Relaxed structures from a DFT study of interstitial O near the interface of SiO2 on Si0.75Ge0.25(110) strained to Si

They can include metastable forms and reference structures, such as a clean host or a free molecule. Learned potentials proposed many of the starting structures, and made any amorphous part.

A periodic cell (Ge24H6O74Si128, charge -2), relaxed in r2SCAN:
232
Lattice="10.8886 0 0 0 11.5491 0 -0.1192 0.8476 31.2664" pbc="T T T"
Si 1.501 4.096 0.531
Si 1.497 0.331 0.609
Si 7.936 2.159 0.626
Si 7.969 6.082 0.607
Si 1.461 7.906 0.625
Si 2.855 6.038 0.669
Si 2.726 9.886 0.69
Si 6.63 0.215 0.842
Si 2.903 2.21 0.764
Si 6.687 4.136 0.82
Si 6.709 8.036 0.823
Si 8.075 9.937 0.783
Si 9.494 2.204 2.449
Si 0.018 4.123 2.446
Si 9.492 6.028 2.447
Si 0.005 0.305 2.495
Ge 0.016 7.955 2.546
Si 9.535 9.927 2.605
Si 4.022 6.05 2.702
Si 3.986 9.909 2.681
Si 5.347 0.251 2.772
Si 4.045 2.187 2.78
Ge 5.405 4.128 2.795
Ge 5.394 7.997 2.779
Si 1.234 0.273 4.534
Si 8.159 2.197 4.459
Si 1.28 4.163 4.483
Si 8.199 6.047 4.481
Si 6.78 0.293 4.608
Ge 2.611 2.203 4.638
Si 6.853 4.133 4.648
Si 2.665 6.05 4.595
Si 1.293 7.947 4.587
Ge 2.643 9.904 4.624
Ge 8.182 9.907 4.59
Si 6.819 7.949 4.66
Si 10.848 0.249 6.504
Ge 9.461 2.174 6.476
Si 5.466 4.147 6.547
Ge -0.024 4.156 6.49
Si 4.074 6.046 6.499
Si 9.489 6.092 6.458
Si 10.859 7.984 6.524
Si 5.454 0.262 6.552
Ge 4.069 2.212 6.587
Si 5.431 7.975 6.563
Si 4.076 9.902 6.554
Si 9.505 9.893 6.571
Ge 8.12 6.065 8.422
Si 1.329 8 8.447
Ge 1.336 0.27 8.472
Si 6.783 0.271 8.485
Si 2.695 2.225 8.53
Si 8.121 2.194 8.466
Si 1.327 4.112 8.481
Si 6.766 4.106 8.488
Ge 2.713 6.055 8.471
Si 6.741 8.009 8.521
Si 2.733 9.877 8.494
Si 8.14 9.903 8.492
Si 9.482 2.192 10.395
Si -0.018 4.092 10.415
Si 4.067 6.09 10.433
Ge 9.533 6.066 10.406
Si 0.015 8.021 10.398
Si 9.504 9.9 10.412
Ge 5.399 11.822 10.442
Si 10.846 11.822 10.442
Si 4.001 2.208 10.467
Ge 5.41 4.129 10.457
Si 5.425 7.991 10.479
Si 4.028 9.868 10.467
Si 8.129 2.198 12.328
Si 2.667 2.192 12.399
Si 1.31 4.11 12.363
Si 6.774 4.099 12.414
Ge 2.671 6.074 12.36
Ge 8.132 6.055 12.404
Si 1.296 8.027 12.366
Si 6.737 7.996 12.44
Si 2.701 9.904 12.416
Ge 8.155 9.906 12.391
Si 1.332 11.808 12.37
Si 6.767 11.84 12.401
Si 4.05 2.177 14.305
Ge 9.515 2.225 14.266
Si 5.416 4.081 14.333
Si 0.004 4.163 14.318
Si 9.525 6.08 14.332
Si -0.02 7.991 14.306
Si 5.411 11.829 14.325
Ge 4.087 6.075 14.353
Si 5.419 8.041 14.402
Si 4.017 9.925 14.398
Si 9.478 9.86 14.381
Ge 0.006 11.782 14.366
Si 1.458 4.111 16.179
Si 6.766 11.816 16.247
Si 2.771 2.171 16.266
Ge 8.196 2.201 16.287
Si 6.739 4.111 16.262
Si 2.686 6.076 16.27
Ge 8.097 6.068 16.251
Si 8.101 9.901 16.294
Ge 1.215 7.981 16.354
Si 6.69 8.023 16.394
Si 2.678 9.897 16.376
Si 1.349 11.847 16.36
Si 0.179 4.246 18.097
Si 9.575 6.05 18.101
Si 4.124 2.185 18.211
Si 9.688 2.341 18.193
Si 5.417 4.142 18.223
Si 3.98 6.017 18.227
Si 9.474 9.877 18.189
Si 5.453 11.789 18.2
Si -0.051 11.784 18.292
Si -0.033 7.983 18.397
Si 5.269 7.952 18.37
Si 3.978 9.977 18.386
H 3.188 2.166 19.375
O 8.615 2.785 19.368
O 8.633 5.544 19.381
O 1.008 4.409 19.528
O 8.533 10.062 19.548
O 6.463 11.726 19.502
O 6.389 4.166 19.561
O 3.08 6.02 19.599
O 0.832 11.541 19.66
O 6.094 7.675 19.79
O 3.134 10.307 19.767
Si 7.966 4.171 19.92
Si 7.446 10.843 20.437
Si 1.888 5.388 20.493
Si 1.773 10.618 20.621
O 1.155 9.217 21.054
O 1.04 6.537 21.196
H 9.898 7.985 21.179
Si 6.125 8.193 21.321
O 6.637 9.729 21.285
O 8.218 4.113 21.491
O 8.107 11.877 21.493
O 2.543 4.453 21.637
Si 0.381 7.944 21.726
O 4.656 8.209 22.01
O 1.99 11.493 21.954
O 7.041 7.232 22.265
O 3.154 2.084 22.646
O 4.985 3.977 22.577
Si 3.387 3.677 22.736
Si 8.72 4.577 22.935
Si 7.725 0.813 22.989
O 6.634 1.997 22.986
O 9.189 6.122 22.983
Si 2.124 0.958 23.2
O 0.418 7.971 23.307
O 9.97 3.691 23.418
Si 8.172 7.298 23.449
O 0.744 1.703 23.639
Si 6.107 3.389 23.598
Si 4.475 8.352 23.62
O 8.446 8.894 23.632
O 9.058 1.251 23.764
O 7.03 11.161 23.78
O 7.392 4.341 23.853
H 0.55 8.812 23.934
O 3.296 9.33 24.015
Si 10.234 2.274 24.157
O 4.157 6.867 24.22
O 2.968 4.085 24.263
O 5.874 8.894 24.255
Si 7.263 9.708 24.405
O 2.702 11.769 24.508
O 0.805 9.871 24.84
O 5.357 3.23 25.039
O 7.867 6.867 25.011
Si 2.31 10.232 24.982
Si 3.927 3.806 25.544
Si 3.646 6.693 25.746
O 10.131 2.539 25.769
O 2.047 6.906 25.869
O 7.612 9.935 25.973
O 10.294 7.14 26.158
O 9.046 4.881 26.326
O 4.075 5.229 26.309
Si 8.821 6.485 26.258
O 3.27 2.708 26.519
O 2.888 10.048 26.529
H 6.628 12.248 26.478
O 4.391 7.834 26.605
Si 9.471 3.447 26.928
Si 0.829 7.066 26.9
Si 6.769 10.884 26.989
Si 4.063 9.27 27.279
O 5.343 10.228 27.261
O 8.146 2.794 27.62
O 8.108 7.038 27.607
O 1.38 1.334 27.789
Si 2.655 2.306 27.936
O 0.889 5.808 27.918
O 1.046 8.328 27.88
O 10.486 3.609 28.188
O 7.497 10.922 28.441
O 9.879 12.057 28.553
O 2.179 3.65 28.72
O 9.699 9.449 28.698
O 3.74 1.507 28.845
Si 0.797 4.491 28.805
O 7.403 4.951 28.941
O 3.832 8.868 28.852
Si 7.474 3.352 28.98
Si 7.429 6.553 28.972
Si 0.378 9.202 29.028
Si 0.553 12.145 28.953
O 5.947 2.846 29.079
O 5.918 7.13 29.094
O 1.123 10.639 29.142
Si 8.95 10.833 29.077
Si 4.757 7.985 29.836
Si 4.808 2.076 29.909
O 8.322 2.903 30.305
O 8.323 6.997 30.272
O 0.669 1.355 30.388
O 0.538 4.858 30.37
O 0.484 8.527 30.501
O 3.793 6.968 30.663
O 8.875 10.913 30.692
O 5.514 0.911 30.781
H 3.557 10.755 30.822
O 4.013 3.064 30.918
O 5.506 9.002 30.852
H 5.588 5.026 30.977

A periodic cell (Ge24H6O74Si128), relaxed in r2SCAN:
232
Lattice="10.8886 0 0 0 11.5491 0 -0.1192 0.8476 31.2664" pbc="T T T"
Si 1.497 0.369 0.604
Si 1.441 4.107 0.56
Si 7.938 6.114 0.631
Si 1.422 7.952 0.65
Si 7.916 2.158 0.652
Si 2.771 6.051 0.725
Si 2.711 9.914 0.7
Si 2.879 2.258 0.806
Si 6.684 4.149 0.838
Si 6.66 8.061 0.791
Si 8.02 9.981 0.778
Si 6.575 0.25 0.89
Si 10.877 0.315 2.488
Si 9.471 2.207 2.471
Si 10.86 4.134 2.467
Si 9.467 6.051 2.465
Ge 10.872 7.98 2.571
Si 9.498 9.946 2.597
Si 3.996 6.071 2.724
Si 3.96 9.929 2.698
Si 5.31 0.274 2.818
Si 4.027 2.216 2.813
Ge 5.389 4.152 2.808
Ge 5.37 8.022 2.768
Si 1.218 0.283 4.534
Si 8.138 2.207 4.476
Si 1.26 4.178 4.493
Si 8.181 6.064 4.495
Si 6.764 0.304 4.634
Si 2.647 6.063 4.618
Si 1.276 7.96 4.609
Ge 2.623 9.915 4.641
Ge 8.165 9.92 4.594
Ge 2.586 2.218 4.658
Si 6.839 4.149 4.66
Si 6.8 7.964 4.653
Si 10.838 0.256 6.506
Ge 9.454 2.181 6.484
Ge 10.853 4.164 6.501
Si 4.067 6.053 6.512
Si 9.482 6.101 6.466
Si 5.442 0.267 6.574
Ge 4.061 2.219 6.598
Si 5.457 4.154 6.559
Si 5.421 7.982 6.563
Si 10.85 7.991 6.553
Si 4.068 9.908 6.565
Si 9.498 9.9 6.572
Ge 8.117 6.068 8.426
Ge 1.339 0.273 8.468
Si 6.785 0.271 8.497
Si 2.695 2.227 8.541
Si 8.121 2.195 8.475
Si 1.328 4.113 8.485
Si 6.769 4.107 8.495
Ge 2.712 6.055 8.483
Si 1.333 8.001 8.478
Si 6.743 8.012 8.517
Si 2.732 9.88 8.506
Si 8.14 9.904 8.493
Si 9.492 2.188 10.399
Si -0.009 4.087 10.418
Si 4.08 6.084 10.435
Ge 9.545 6.062 10.398
Si 0.021 8.018 10.435
Si 9.517 9.9 10.405
Si -0.03 11.82 10.44
Si 4.015 2.203 10.472
Ge 5.421 4.124 10.465
Si 5.432 7.987 10.476
Si 4.038 9.864 10.473
Ge 5.409 11.816 10.455
Si 8.146 2.187 12.333
Si 2.692 2.183 12.407
Si 1.329 4.096 12.361
Si 6.794 4.088 12.418
Ge 8.146 6.048 12.388
Ge 2.689 6.058 12.361
Si 1.323 8.015 12.408
Si 6.755 7.988 12.431
Si 2.72 9.897 12.426
Ge 8.173 9.894 12.378
Si 1.356 11.802 12.362
Si 6.788 11.83 12.407
Si 4.075 2.16 14.318
Ge 9.537 2.208 14.267
Si 0.029 4.14 14.313
Si 5.447 4.061 14.343
Ge 4.121 6.052 14.336
Si 9.553 6.055 14.305
Si 5.443 11.817 14.335
Si -0.003 7.972 14.358
Si 5.442 8.023 14.393
Si 4.051 9.914 14.398
Si 9.51 9.856 14.356
Ge 0.036 11.774 14.356
Si 1.482 4.08 16.175
Ge 8.114 6.043 16.198
Si 8.111 9.889 16.237
Si 2.805 2.148 16.284
Ge 8.23 2.182 16.294
Si 6.772 4.082 16.277
Si 2.757 6.014 16.272
Si 6.788 11.811 16.266
Ge 1.351 7.957 16.361
Si 6.719 8.005 16.379
Si 2.741 9.918 16.394
Si 1.366 11.834 16.355
Si 9.567 5.925 18.048
Si 0.233 4.17 18.107
Si 9.452 9.911 18.137
Si 4.157 2.163 18.234
Si 9.691 2.313 18.214
Si 4.064 5.971 18.211
Si 5.503 11.78 18.236
Si 5.48 4.099 18.25
Si 10.735 7.944 18.257
Si -0.029 11.784 18.285
Si 5.316 7.93 18.355
Si 4.034 9.968 18.406
O 8.617 5.518 19.336
H 3.236 2.153 19.411
O 8.664 2.76 19.428
O 1.093 4.312 19.528
O 8.505 9.947 19.489
O 6.519 11.719 19.54
O 6.42 4.109 19.615
O 3.15 5.96 19.581
O 0.865 11.552 19.648
O 6.15 7.642 19.77
O 3.153 10.272 19.782
Si 8 4.15 19.949
Si 7.492 10.777 20.423
Si 1.974 5.306 20.468
Si 0.335 7.893 20.552
Si 1.796 10.637 20.609
O 1.074 6.522 21.044
O 1.114 9.234 21.035
H 9.895 7.911 21.195
Si 6.132 8.163 21.294
O 6.665 9.691 21.292
O 8.3 11.732 21.444
O 8.341 4.216 21.499
O 2.595 4.487 21.709
O 4.64 8.184 21.937
O 1.975 11.474 21.972
O 6.997 7.196 22.284
O 5.089 3.912 22.507
O 3.195 2.07 22.626
O 6.814 1.967 22.71
Si 3.493 3.658 22.746
Si 7.887 0.781 22.887
Si 8.803 4.597 22.976
O 9.192 6.17 23.128
Si 2.172 0.958 23.202
O 10.088 3.736 23.416
Si 6.229 3.256 23.472
Si 8.052 7.258 23.521
Si 4.458 8.325 23.542
O 9.191 1.269 23.673
O 0.847 1.721 23.748
O 8.394 8.839 23.723
O 7.151 11.204 23.748
O 7.468 4.238 23.847
O 3.132 9.158 23.871
Si 10.305 2.315 24.173
O 4.314 6.835 24.179
O 5.768 9.057 24.17
O 3.196 4.048 24.298
Si 7.215 9.754 24.406
O 2.774 11.68 24.467
H 0.376 9.213 24.624
O 5.484 2.869 24.87
O 0.804 10.04 24.853
Si 2.415 10.16 24.924
O 7.626 6.809 25.041
Si 4.221 3.666 25.509
Si 4.139 6.489 25.748
O 1.61 7.039 25.703
O 10.082 2.577 25.764
O 7.494 9.961 25.984
O 4.803 5.064 26.141
O 2.602 6.083 26.199
O 10.018 7.318 26.167
O 9.004 4.922 26.345
Si 8.617 6.495 26.293
O 2.958 9.842 26.42
H 6.428 12.249 26.406
O 4.651 7.784 26.547
O 3.453 2.739 26.566
Si 9.416 3.468 26.941
Si 0.532 7.154 26.957
Si 6.68 10.941 27.007
Si 4.135 9.144 27.274
O 5.305 10.22 27.4
O 8.095 2.799 27.617
O 7.916 7.043 27.631
O 1.399 1.431 27.748
Si 2.67 2.414 27.928
O 0.895 8.426 27.858
O 0.587 5.906 27.95
O 10.441 3.605 28.192
O 7.484 11.113 28.396
O 9.89 12.169 28.541
O 2.147 3.812 28.576
O 9.63 9.577 28.732
Si 0.716 4.547 28.794
O 3.762 8.686 28.786
O 3.667 1.602 28.916
Si 0.57 12.242 28.926
Si 7.457 3.326 29.012
O 7.469 4.926 29.002
Si 7.36 6.518 29.039
O 5.912 2.877 29.099
Si 0.308 9.31 29.055
O 1.111 10.719 29.09
Si 8.915 10.988 29.082
O 5.82 6.989 29.169
Si 4.683 7.9 29.869
Si 4.763 2.151 29.962
O 8.292 2.837 30.327
O 8.277 7.037 30.285
O 0.712 1.434 30.363
O 0.518 4.86 30.372
O 0.444 8.623 30.511
O 3.707 6.936 30.718
O 8.808 11.071 30.689
O 5.442 0.975 30.836
O 5.451 8.973 30.81
H 3.54 10.745 30.828
O 3.977 3.171 30.944
H 5.587 5.038 30.995

A periodic cell (Ge24H6O74Si128), relaxed in r2SCAN:
232
Lattice="10.8886 0 0 0 11.5491 0 -0.1192 0.8476 31.2664" pbc="T T T"
Si 1.49 4.102 0.534
Si 1.493 0.337 0.61
Si 7.93 2.155 0.646
Si 7.954 6.091 0.618
Si 2.831 6.037 0.704
Si 1.437 7.91 0.656
Si 2.712 9.886 0.691
Si 2.894 2.22 0.774
Si 6.687 4.136 0.834
Si 6.677 8.042 0.784
Si 8.042 9.951 0.796
Si 6.612 0.23 0.892
Si 0.002 4.126 2.444
Si -0.001 0.304 2.497
Si 9.491 2.203 2.46
Si 9.482 6.035 2.457
Ge 0.009 7.955 2.584
Si 9.527 9.924 2.604
Si 4.013 6.063 2.725
Si 3.973 9.913 2.685
Si 5.321 0.262 2.804
Si 4.033 2.202 2.792
Ge 5.396 4.139 2.803
Ge 5.388 8.008 2.763
Si 1.232 0.276 4.536
Si 8.153 2.202 4.465
Si 1.274 4.172 4.482
Si 8.194 6.054 4.488
Si 6.778 0.298 4.622
Ge 2.6 2.212 4.646
Si 2.662 6.056 4.616
Si 1.293 7.952 4.62
Si 6.815 7.957 4.649
Ge 2.639 9.908 4.634
Ge 8.179 9.913 4.592
Si 6.849 4.14 4.654
Si 10.848 0.255 6.505
Ge 9.464 2.18 6.477
Ge -0.025 4.163 6.491
Si 4.08 6.052 6.51
Si 9.491 6.099 6.462
Si 5.455 0.268 6.564
Ge 4.072 2.219 6.588
Si 5.469 4.153 6.554
Si 5.434 7.982 6.558
Si 10.858 7.99 6.556
Si 4.08 9.908 6.558
Si 9.508 9.9 6.572
Ge 8.125 6.073 8.423
Ge 1.347 0.279 8.466
Si 6.793 0.278 8.491
Si 2.704 2.233 8.531
Si 8.129 2.201 8.469
Si 1.336 4.119 8.477
Si 6.777 4.112 8.491
Ge 2.72 6.062 8.479
Si 1.34 8.007 8.48
Si 6.751 8.018 8.515
Si 2.741 9.886 8.499
Si 8.148 9.91 8.493
Si -0.026 0.284 10.437
Si 9.497 2.201 10.394
Si -0.004 4.1 10.411
Si 4.084 6.098 10.432
Ge 9.55 6.075 10.398
Si 0.025 8.032 10.435
Si 9.521 9.913 10.408
Ge 5.413 11.829 10.448
Si 4.019 2.216 10.465
Ge 5.425 4.137 10.46
Si 5.437 8 10.474
Si 4.043 9.877 10.467
Si 8.148 2.207 12.326
Si 2.693 2.203 12.399
Si 1.331 4.117 12.355
Si 6.796 4.109 12.414
Ge 2.691 6.079 12.359
Ge 8.149 6.068 12.388
Si 1.322 8.034 12.41
Si 6.757 8.007 12.43
Si 2.721 9.915 12.42
Ge 8.175 9.914 12.382
Si 1.358 11.821 12.358
Si 6.789 11.85 12.402
Si 4.075 2.19 14.308
Ge 9.539 2.234 14.258
Si 5.446 4.09 14.337
Si 0.028 4.169 14.306
Ge 4.118 6.082 14.338
Si 9.548 6.081 14.312
Si 5.438 11.843 14.326
Si -0.008 7.997 14.36
Si 5.444 8.05 14.393
Si 4.05 9.937 14.391
Si 9.505 9.882 14.366
Ge 0.035 11.798 14.351
Si 1.477 4.118 16.168
Ge 8.107 6.076 16.209
Si 2.8 2.186 16.269
Ge 8.227 2.213 16.281
Si 6.769 4.111 16.272
Si 2.752 6.052 16.276
Si 8.106 9.925 16.253
Si 6.783 11.845 16.255
Si 1.374 11.868 16.341
Ge 1.333 7.991 16.369
Si 6.714 8.039 16.387
Si 2.735 9.944 16.383
Si 0.215 4.217 18.091
Si 9.546 5.966 18.071
Si 4.144 2.198 18.217
Si 9.689 2.349 18.197
Si 5.472 4.129 18.24
Si 4.065 6.009 18.212
Si 9.45 9.982 18.153
Si 5.487 11.816 18.215
Si 10.707 7.995 18.267
Si -0.009 11.835 18.271
Si 5.317 7.967 18.368
Si 4.031 9.997 18.386
H 3.225 2.188 19.397
O 8.653 2.781 19.409
O 8.623 5.534 19.373
O 1.069 4.368 19.518
O 8.553 10.096 19.534
O 6.482 11.76 19.531
O 6.406 4.13 19.61
O 3.151 5.991 19.587
O 0.879 11.614 19.642
O 6.145 7.7 19.788
O 3.155 10.307 19.763
Si 7.986 4.159 19.953
Si 1.94 5.375 20.445
Si 7.476 10.873 20.445
Si 0.32 7.968 20.556
Si 1.811 10.691 20.596
O 1.06 6.59 21.033
O 1.113 9.302 21.035
H 9.886 7.992 21.208
Si 6.149 8.221 21.317
O 6.7 9.743 21.297
O 8.283 4.17 21.516
O 8.179 11.896 21.479
O 2.534 4.536 21.702
O 2.032 11.54 21.947
O 4.673 8.27 21.979
O 7.026 7.236 22.281
O 5.027 4.023 22.59
O 3.191 2.139 22.708
Si 3.448 3.718 22.695
O 6.679 2.024 22.917
Si 7.778 0.84 22.965
Si 8.779 4.624 22.965
O 9.216 6.186 23.044
Si 2.145 0.989 23.209
O 10.034 3.741 23.436
Si 8.116 7.298 23.496
Si 6.171 3.392 23.581
Si 4.488 8.334 23.598
O 9.098 1.299 23.745
O 0.783 1.73 23.673
O 8.453 8.884 23.676
O 7.072 11.19 23.745
O 7.437 4.35 23.865
O 3.24 9.28 23.953
O 4.168 6.837 24.105
Si 10.263 2.319 24.18
O 5.855 8.956 24.241
O 3.043 4.061 24.33
Si 7.261 9.746 24.407
O 2.736 11.763 24.495
O 2.264 5.291 24.733
O 0.837 10.074 24.846
H 0.425 9.207 24.852
O 5.405 3.146 25.004
O 7.788 6.854 25.038
Si 2.442 10.234 24.988
Si 3.439 6.51 25.554
Si 4.074 3.733 25.686
O 10.14 2.559 25.782
O 1.931 7.18 25.836
O 7.625 10.002 25.96
O 10.226 7.182 26.13
O 9.037 4.887 26.33
O 4.169 5.192 26.316
Si 8.764 6.483 26.282
O 4.265 7.668 26.448
O 3.35 2.61 26.549
O 2.959 9.994 26.506
H 6.278 12.119 26.466
Si 0.754 7.093 26.92
Si 9.461 3.454 26.951
Si 6.675 10.817 27.01
Si 4.06 9.04 27.236
O 5.411 9.898 27.312
O 8.139 2.781 27.619
O 8.084 7.037 27.633
O 1.384 1.303 27.786
O 0.915 5.776 27.825
O 0.893 8.328 27.936
Si 2.662 2.261 27.969
O 10.481 3.619 28.201
O 7.448 11.038 28.412
O 9.86 12.095 28.54
O 2.191 3.643 28.668
O 9.597 9.497 28.747
Si 0.815 4.496 28.782
O 3.752 8.675 28.799
O 3.728 1.473 28.894
O 7.427 4.922 28.938
Si 7.463 3.324 28.992
Si 7.412 6.522 28.998
Si 0.529 12.15 28.965
O 5.928 2.831 29.066
O 5.89 7.053 29.106
Si 0.267 9.217 29.099
Si 8.886 10.914 29.084
O 1.06 10.633 29.162
Si 4.726 7.909 29.839
Si 4.803 2.076 29.939
O 8.298 2.866 30.317
O 0.583 4.9 30.333
O 8.313 6.98 30.282
O 0.67 1.377 30.383
O 0.389 8.552 30.568
O 3.794 6.917 30.72
O 8.807 11.026 30.691
O 5.509 0.924 30.819
O 5.478 8.982 30.799
H 3.542 10.732 30.82
O 3.999 3.084 30.919
H 5.6 5.013 30.98

A periodic cell (Ge24H6O74Si128, charge -1, net moment 1 μB), relaxed in r2SCAN:
232
Lattice="10.8886 0 0 0 11.5491 0 -0.1192 0.8476 31.2664" pbc="T T T"
Si 1.508 4.087 0.519
Si 1.528 0.321 0.589
Si 7.972 6.073 0.628
Si 1.47 7.899 0.632
Si 7.95 2.164 0.657
Si 2.858 6.029 0.678
Si 2.744 9.873 0.695
Si 2.918 2.211 0.787
Si 6.73 8.044 0.81
Si 8.108 9.943 0.789
Si 6.669 0.213 0.929
Si 6.689 4.133 0.85
Si 0.032 4.122 2.445
Si 0.031 0.305 2.486
Si 9.515 2.202 2.464
Si 9.505 6.026 2.459
Ge 0.035 7.946 2.563
Si 9.568 9.921 2.606
Si 4.03 6.057 2.71
Si 4 9.906 2.689
Si 5.35 0.255 2.825
Si 4.041 2.185 2.813
Ge 5.398 4.127 2.814
Ge 5.412 8 2.771
Si 1.244 0.273 4.534
Si 8.168 2.199 4.465
Si 1.291 4.169 4.482
Si 8.207 6.049 4.486
Si 6.795 0.294 4.64
Si 2.677 6.054 4.602
Si 1.306 7.947 4.607
Ge 2.652 9.905 4.629
Ge 8.196 9.909 4.584
Ge 2.611 2.206 4.662
Si 6.861 4.135 4.654
Si 6.832 7.952 4.655
Si 10.853 0.252 6.499
Ge 9.471 2.179 6.477
Ge -0.018 4.162 6.484
Si 4.088 6.052 6.498
Si 9.496 6.097 6.46
Si -0.024 7.988 6.543
Si 5.461 0.265 6.571
Ge 4.08 2.217 6.597
Si 5.475 4.152 6.551
Si 5.44 7.982 6.557
Si 4.084 9.906 6.557
Si 9.513 9.897 6.569
Ge 8.123 6.075 8.418
Ge 1.344 0.279 8.462
Si 6.79 0.277 8.495
Si 2.701 2.233 8.531
Si 8.126 2.201 8.462
Si 1.335 4.12 8.468
Si 6.775 4.113 8.488
Ge 2.719 6.063 8.461
Si 1.336 8.007 8.47
Si 6.748 8.018 8.515
Si 2.737 9.885 8.493
Si 8.146 9.91 8.487
Si -0.036 0.286 10.429
Si 9.487 2.202 10.386
Si -0.015 4.102 10.394
Si 4.074 6.101 10.415
Ge 9.538 6.078 10.394
Si 0.014 8.034 10.424
Si 9.511 9.915 10.403
Ge 5.401 11.83 10.444
Si 4.008 2.217 10.465
Ge 5.415 4.14 10.451
Si 5.427 8.003 10.469
Si 4.03 9.878 10.464
Si 8.13 2.208 12.313
Si 1.311 4.121 12.334
Ge 2.67 6.085 12.33
Si 2.672 2.207 12.391
Si 6.779 4.111 12.404
Ge 8.131 6.072 12.382
Si 1.299 8.037 12.401
Si 6.741 8.013 12.426
Si 2.698 9.919 12.41
Ge 8.16 9.919 12.374
Si 1.336 11.826 12.354
Si 6.77 11.852 12.397
Ge 9.507 2.238 14.25
Si 4.048 2.193 14.299
Si 5.417 4.094 14.317
Si -0.003 4.173 14.275
Ge 4.098 6.091 14.298
Si 9.517 6.086 14.312
Ge 0.01 11.806 14.347
Si 5.41 11.845 14.315
Si -0.036 8.002 14.351
Si 5.42 8.062 14.384
Si 4.019 9.942 14.381
Si 9.481 9.889 14.363
Si 1.45 4.121 16.12
Si 2.721 6.058 16.217
Ge 8.049 6.087 16.197
Si 8.08 9.94 16.249
Si 6.742 11.851 16.246
Si 2.772 2.19 16.26
Ge 8.178 2.221 16.265
Si 6.711 4.121 16.263
Si 1.348 11.87 16.338
Ge 1.297 7.993 16.36
Si 6.683 8.059 16.381
Si 2.705 9.943 16.373
Si 0.146 4.234 18.007
Si 9.486 5.977 18.05
Si 4.1 2.205 18.22
Si 9.65 2.351 18.168
Si 5.413 4.146 18.24
Si 4.012 6.04 18.156
Si 9.418 9.995 18.158
Si 5.445 11.822 18.208
Si 10.662 7.998 18.258
Si -0.033 11.842 18.273
Si 5.286 7.974 18.363
Si 3.994 10 18.382
H 3.166 2.181 19.384
O 8.62 2.782 19.378
O 0.992 4.412 19.413
O 8.611 5.526 19.378
O 2.992 6.138 19.438
O 8.522 10.115 19.536
O 6.443 11.751 19.514
O 6.386 4.151 19.569
O 0.854 11.623 19.64
O 3.115 10.302 19.75
O 6.066 7.668 19.799
Si 7.955 4.152 19.952
Si 1.879 5.402 20.348
Si 7.427 10.872 20.451
Si 0.271 7.97 20.553
Si 1.783 10.699 20.608
O 0.99 6.58 21.011
O 1.072 9.303 21.013
H 9.834 8.008 21.199
Si 6.09 8.201 21.33
O 6.647 9.719 21.267
O 8.235 4.122 21.509
O 2.566 4.498 21.451
O 8.095 11.895 21.497
O 4.619 8.271 22.005
O 2.03 11.524 21.955
O 6.962 7.222 22.297
O 4.985 3.964 22.373
Si 3.38 3.806 22.648
O 3.03 2.216 22.661
O 6.562 1.992 22.941
Si 7.66 0.831 22.989
Si 8.646 4.559 22.996
O 9.123 6.12 23.041
Si 2.069 1.044 23.193
Si 5.967 3.379 23.541
O 9.897 3.688 23.497
Si 8.062 7.255 23.512
O 0.605 1.611 23.568
Si 4.439 8.371 23.622
O 8.406 8.844 23.677
O 6.975 11.136 23.725
O 8.965 1.252 23.802
O 7.274 4.323 23.84
O 3.217 9.345 23.97
O 3.027 4.459 24.055
Si 10.167 2.249 24.199
O 4.115 6.905 24.202
O 5.824 8.922 24.279
Si 7.227 9.72 24.412
O 2.66 11.82 24.493
O 5.075 3.181 24.858
H 0.427 9.186 24.893
O 0.803 10.069 24.883
Si 2.401 10.302 24.994
O 7.791 6.825 25.072
Si 3.615 3.713 25.532
O 2.046 3.15 25.59
Si 3.57 6.628 25.71
O 10.06 2.449 25.806
O 1.969 6.981 25.801
O 7.615 9.988 25.957
O 10.268 7.11 26.122
O 9.048 4.832 26.341
O 3.908 5.177 26.286
Si 8.795 6.427 26.286
O 2.924 10.036 26.513
H 6.489 12.238 26.467
O 4.323 7.771 26.592
O 3.814 2.645 26.877
Si 0.801 7.006 26.905
Si 9.465 3.393 26.966
Si 6.743 10.899 26.996
Si 4.074 9.2 27.288
O 5.377 10.122 27.283
O 8.136 2.761 27.665
O 8.139 6.992 27.651
O 1.491 1.306 27.782
O 0.908 5.747 27.888
O 0.973 8.291 27.868
Si 2.787 2.265 28.023
O 10.496 3.564 28.206
O 7.519 10.996 28.415
O 9.94 12.06 28.516
O 9.678 9.467 28.723
O 2.205 3.601 28.774
Si 0.828 4.433 28.801
O 3.812 8.826 28.856
Si 0.62 12.132 28.922
Si 7.452 3.312 29.018
O 7.341 4.91 28.955
Si 7.418 6.508 28.999
Si 0.356 9.189 29.037
O 3.666 1.4 29.109
O 5.923 7.126 29.095
O 1.144 10.604 29.109
Si 8.967 10.884 29.067
O 5.956 2.741 29.155
Si 4.764 7.97 29.847
Si 4.819 2.021 30.029
O 8.334 2.91 30.341
O 8.322 6.942 30.294
O 0.694 1.319 30.375
O 0.556 4.857 30.357
O 0.477 8.525 30.513
O 3.814 6.958 30.69
O 8.87 10.988 30.68
O 5.521 9.002 30.843
H 3.581 10.712 30.835
O 5.526 0.862 30.907
O 4.096 3.084 31.026
H 5.606 5.036 30.996
